Calculated properties

zirconium disilicide (ZrSi2) (#63) by r2SCAN meta-GGA (remark: not checked against measurements) → ballistic conductance per cross-sectional area of the bulk crystal for [1-10] transport at room temperature 0.226 ×10¹⁵ S/m²